Simulation summary

HgSbAsO6 (space group P312) | SevenNet-l3i5+D3(BJ) (machine-learned potential) | atomic volume 12.7 A^3/atom
WSSe (space group P-3m1) | DFT-LDA | atomic volume 18.3 A^3/atom
YSc2In2N5 (space group C2/m) | GGA-PBE | atomic volume 12.7 A^3/atom
Sc3In2GaN6 (space group C2/m) | SevenNet-l3i5 (machine-learned potential) | atomic volume 11.8 A^3/atom